Formula	Case	Theory	Remark	¹⁷O quadrupolar coupling constant C_Q [MHz]
low-density a-InGaZnO4 model with ρ = 4.75 g·cm⁻³	O atom (bonded to 3 In and 1 Ga; 3.29 Å from the defect) at an O vacancy (charge +2; the missing O was bonded to 1 In, 1 Ga and 1 Zn; nearest metals Zn at 2.3 Å, In at 3.3 Å, Ga at 3.3 Å and In at 3.6 Å)	HSE06 on r²SCAN geometries	such values missed their lab check; a learned potential made the glass	-4.26